Sr3Sn2GeF18 [Immm] by mBEEF (remark: doubtful: it includes the strain energy of another functional's geometry) -> ΔE_mix vs. Fm-3m SrSnF6 and Fm-3m SrGeF6 3.461 meV/atom